Computed values

[PET-OMAD-S (machine-learned potential)] Al₂NP [No. 156]: average volume per atom = 15 Å³/atom